Computed values

Co6Ni3Ir [P21/m, No. 11]
functional: r²SCAN
local magnetic moment on Ir: 0.78 Bohr magnetons